{"formula": "C on O's site near the interface of amorphous HfO2 on amorphous In3GaZn2O8", "case": "6.4 Å into the amorphous In3GaZn2O8 from interface 2", "xc": "HSE06", "remark": "one site in one model; the glass itself may hold the carrier; includes a wider rearrangement of the stack; this method missed its lab check", "transition level above valence band of amorphous In3GaZn2O8 (+6/+4) [eV]": 2.24}